DFT results

formula	space group	case	method	remark	result
monoclinic zirconia	P2_1/c	Al_{Zr}-La_{Zr}, charge -1, spin 1/2, about C1 symmetry, nucleus: O with 3 Zr at 2.05 to 2.14 Å, 4.8 Å from the atom with the most spin	HSE06	this charge is never the stable one	¹⁷O isotropic hyperfine coupling constant -4.26 MHz; ¹⁷O dipolar hyperfine coupling T (A∥ = a_iso + 2T) -2.94 MHz; ¹⁷O quadrupole coupling constant -0.57 MHz; η_Q 0.47; spin density integrated over the atom's Voronoi cell 0.016 electrons; atomic s spin population ρ_s (PAW sphere) 0.001 electrons
reconstruction of clean monoclinic HfO2(001) in which 2 Br were then put in place of O at 0.9 per nm²	-	recoil ejection of Br from the surface, kick along the outward normal to the Br atom, which has 1 Br-Hf bond to the surface and is outermost, 1.06 nm² cell at 0 K	r2SCAN molecular dynamics	not checked against measurements	outward kinetic energy of escaped bromine (estimated, 6.36 eV recoil) 0.49 eV; outward kinetic energy of escaped bromine (estimated, 7.43 eV recoil) 1.52 eV
amorphous Ga-Zn oxide (Ga:Zn = 1:1)	-	O atom (bonded to 2 Ga and 2 Zn at 1.89 to 2.11 Å), defect-free, quenched sample 7	r2SCAN with semicore states	such values missed their lab check; a learned potential made the glass	¹⁷O QCC (C_Q) 2.63 MHz
θ-alumina	C2/m	V_{Al} defect, on the Al site with 4 O neighbours at a mean 1.77 Å, net spin 2 μB at charge -1 and 1 μB at charge -2, in a metastable form at charge -2	HSE06	-	(2−/−) charge transition level above the VBM 2.42 eV; (2−/−) charge transition level below the CBM 4.16 eV
the reaction Ti(CH3)2Cp2(g) + Si2H6(g) → TiSi2(s) + 4 CH3CCH(g) + 3 H2(g)	-	-	optB88-vdW//rev-vdW-DF2	this method missed its lab check, putting depositions too far uphill	electronic reaction energy ΔE_r 5.98 eV; ΔG_rxn (200 °C, each gas at 1 bar) 2.03 eV; ΔG_rxn (300 °C, each gas at 1 bar) 1.29 eV; ΔG_rxn (400 °C, each gas at 1 bar) 0.54 eV
amorphous 1:4:1 indium-gallium-zinc oxide	-	Ga atom (with a share of the trapped electrons; neighbours O at 1.88, 1.93 and 2.01 Å; nearest metal Zn at 2.54 Å; 1.52 Å from the defect) at an O vacancy (charge 0; the missing O was bonded to 1 In, 2 Ga and 1 Zn; nearest metals Ga at 1.5 Å, Zn at 1.8 Å, In at 2.3 Å, Ga at 2.8 Å and Zn at 3.1 Å)	HSE06 on r2SCAN geometries	such values missed their lab check; a learned potential made the glass	C_Q(⁷¹Ga) -27.5 MHz; asymmetry parameter η of the electric field gradient tensor 0.48
AlH3 adsorbed on Al-terminated Ni2Al3(10-11)	-	-	r2SCAN+rVV10//rev-vdW-DF2	the same calculation in rev-vdW-DF2 missed its lab check	binding energy to the surface (negative if bound) -2.67 eV; ΔE_form with Al(s) and H2(g) as reference states -1.12 eV
alpha-quartz silica	-	Sn_{Si}-Na_{i}, charge 0, spin 1/2, about C1 symmetry, nucleus: O with 1 Si at 1.60 Å, 1 Sn at 2.05 Å and 1 Na at 2.42 Å, 2.05 Å from the atom with the most spin	r2SCAN on HSE06 geometries	-	¹⁷O quadrupole coupling constant 3.92 MHz; spin density integrated over the atom's Voronoi cell 0.168 electrons
cassiterite (tin dioxide)	-	Os_{Sn} defect, charge +1, spin 3/2, about D2h symmetry, nucleus: Sn with 6 O at 2.05 to 2.12 Å, 3.72 Å from the atom with the most spin, mean of 4 alike	r2SCAN on HSE06 geometries	-	spin density integrated over the atom's Voronoi cell 0.003 electrons
SnO2 (P42/mnm) with I on 3.12% of the O sites (1.7×10²¹ cm⁻³)	-	periodic array of neutral dopants, at the undoped r2SCAN lattice, site symmetry m, no spin-orbit coupling	LAK on r2SCAN geometries	the same calculation in HSE06 missed its lab check; the host is distorted throughout the cell; another form is close in energy, and other methods may prefer it	theoretical dopant-induced band-gap change ΔE_g between host-derived band edges 0.262 eV
amorphous 2:1:2 indium-gallium-zinc oxide	-	O atom (bonded to 2 In and 1 Ga; 2.74 Å from the defect) at interstitial H (charge -1; as H on metal; nearest metals Zn at 1.7 Å, Zn at 1.7 Å, In at 3.2 Å, In at 3.2 Å and Zn at 3.5 Å)	LAK on r2SCAN geometries	such values missed their lab check; a learned potential made the glass; usually not the lowest form at this charge	¹⁷O QCC (C_Q) 5.67 MHz
initially clean Si(111)-(2×2) adatom–rest-atom surface after adsorption of 19.5 F atoms per nm²	-	1.53 nm² cell	RPBE//r2SCAN+rVV10	a rebuilt layer, which a real surface needn't reach; r2SCAN+rVV10 missed its lab check on level shifts	surface-modification-induced change in vacuum level relative to the electrostatic potential at the slab center 1.19 eV
(01-12) surface of α-AlF3 at its hexacoordinate site	-	ligand transfer F* + HI → I* + HF, which hands I to a top Al atom (originally bonded to 6 F), 1.92 nm² cell	transition-state theory on HSE06-D3(BJ)//r2SCAN+rVV10	r2SCAN+rVV10 missed its lab check on barriers; a higher saddle may lie on the way; the barrier may be largely the molecule's release from another site	log10 of the pseudo-first-order rate constant in s⁻¹ per free site, from the gas at 1 Torr and 150 °C -1.5; log10 of the pseudo-first-order rate constant in s⁻¹ per free site, from the gas at 1 Torr and 250 °C -0.6; log10 of the pseudo-first-order rate constant in s⁻¹ per free site, from the gas at 1 Torr and 350 °C 0.0; log10 of the rate coefficient in s⁻¹ for crossing the activation barrier from the adsorbed state, 150 °C -0.1; log10 of the rate coefficient in s⁻¹ for crossing the activation barrier from the adsorbed state, 250 °C 2.4; log10 of the rate coefficient in s⁻¹ for crossing the activation barrier from the adsorbed state, 350 °C 4.2
the aqueous cleavage of the In-O bond of InF2(H2O)-OIn(OH)2(H2O) (a cluster model of In2O3) by H3PO4	-	3 further explicit waters, etchant at 1 mol/L, a path on which the metal first binds the new group	ωB97M-V/C-PCM//B3LYP-D4	this method missed its lab check; the change with temperature is unreliable; the metal has fewer neighbors than in many solids, so may react far more easily than its film; the metal may hold too few waters; ωB97M-V's barriers on metals are below measured ones; forms with a further bridge, which can be much lower, were left out	base-10 logarithm of the per-bond Eyring rate in s⁻¹ at 80 °C and an etchant concentration of 1 mol L⁻¹ 5.9; base-10 logarithm of the per-bond Eyring rate in s⁻¹ at 160 °C and an etchant concentration of 1 mol L⁻¹ 7.1
reaction Al(CH3CH(CH2)CH3)2(hfac)* → Al(CH3CH(CH2)CH3)(hfac)* + CH3CH(CH2)CH3* on Al/Cu-terminated θ-CuAl2(101)	-	hfac: hexafluoroacetylacetonate	rev-vdW-DF2	this method puts whole depositions too far uphill; the surface itself rearranges	ΔE_rxn (species adsorbed separately) -0.53 eV
Si-terminated bare CoSi2(111) surface (outermost trilayer Si-Co-Si)	-	Hf atom (in HfI3; bonded to 3 I, and to 4 Si and 3 Co of the surface) of reacted HfI4 (split into HfI3 (on Co and Si) and I (on Co and Si)), coverage 0.91 per nm²	r2SCAN on r2SCAN+rVV10 geometries	other products may be lower	Bader charge on Hf in the ground state 1.79 e; Bader charge of Hf with the core hole (hole charge included) 1.37 e; core-hole-induced increase in the adsorbate's Bader electron count (overestimates CT) 1.25